Computed values

Calculations on a regular O atom near the interface of amorphous HfO2 on amorphous InGa3Zn2O8 (4.0 Å into the amorphous InGa3Zn2O8 from interface 2, total charge +1, reaction: O-H → H on another O, sought towards the channel's middle) with HISS (remark: one path at one site in one model; not checked against measurements) yield a forward barrier of 1.27 eV.
With a collision-limit estimate on PBE0-D3(BJ), we obtain for the gas-phase reaction BiMe2Et → BiMe2 + Et (remark: not checked against measurements) a log10 of an upper bound on the high-pressure rate constant in s⁻¹ (200 °C) of -2.2, a log10 of an upper bound on the high-pressure rate constant in s⁻¹ (300 °C) of 1.5 and a log10 of an upper bound on the high-pressure rate constant in s⁻¹ (400 °C) of 4.1.
With r²SCAN on r²SCAN+rVV10 geometries, we obtain for a (10-10) slab in vacuum with 6 cation layers cleaved from bulk wurtzite ZnO (space group P6_3mc) (2×1 cell, with 1 × (O replaced by 2 F) on each face per 34 Å² cell) (remark: not checked against measurements) a surface energy (mean of both faces, relative to the crystal and free HF and H2O at 0 K) of 0.32 J/m², an energy relative to the bulk wurtzite (P63mc) phase and free HF and H2O at 0 K of 56.0 meV per cation, an energy change from the bare film (per O replaced by 2 F, taking up HF and giving off H2O, negative if favorable) of -1.671 eV and a magnitude of the difference between its faces' vacuum levels of 0.01 eV.
With ωB97M-V//ωB97X-D3(BJ), we obtain for the gas-phase dissociative electron attachment e⁻ + tBuOH → (CH3)2COH⁻ + CH3 (parent molecule: tert-butanol) (remark: not checked against measurements) a thermochemical threshold energy at 0 K of 3.72 eV.